near-interfacial V_O defect with one H atom added, a-SiO2 on a-InGaZnO4, model #2 (at a depth of 6.6 Å in amorphous InGaZnO4 from interface 1) was studied in HSE (remark: one site in one model; a nearby site is lower; a lower state of another sort isn't counted; a lower structure may be missing; the passivant doesn't stay bonded at the defect; includes a wider rearrangement of the stack; its depth differs with its charge; not checked against measurements), where its H dissociation energy to interstitial H 5.0 Å into a-InGaZnO4, EF at the VBM of a-InGaZnO4 equals 1.90 eV.